Calculated properties

Calculations on CoNi intermetallic (No. 129) with SCAN (remark: doubtful: it includes the strain energy of another functional's geometry) yield an E$_{form}$ of 0.0 eV per atom. Calculations on In7GaSe4S4 (P3m1) with rev-vdW-DF2 yield an E$_{form}$ of -0.5 eV per atom. Calculations on La2NiSn (Pnma) with r2SCAN yield an E$_{form}$ of -0.7 eV per atom. Calculations on C4 Pb1 Si4 Sn1 (No. 8) with rMS-RPBEl (remark: doubtful: it includes the strain energy of another functional's geometry) yield an E$_{form}$ of 0.5 eV per atom. With HSE06, we obtain for Al4 Bi1 Ga1 P4 (No. 160) (remark: doubtful: it includes the strain energy of another functional's geometry) an E$_{form}$ of -0.5 eV per atom. With MACE-MPA-0 (machine-learned potential), we obtain for Se4 Ta1 Te2 Zr2 (No. 156) (remark: doubtful: it includes the strain energy of another functional's geometry) an E$_{form}$ of -0.9 eV per atom. With r2SCAN, we obtain for vanadium zinc nitride (V$_{3}$ZnN$_{2}$) (No. 194) an E$_{form}$ of -0.9 eV per atom. Calculations on C1 Cl3 F1 (No. 62) with HSE06+D3(BJ) (remark: doubtful: it includes the strain energy of another functional's geometry) yield an E$_{form}$ of -0.7 eV per atom.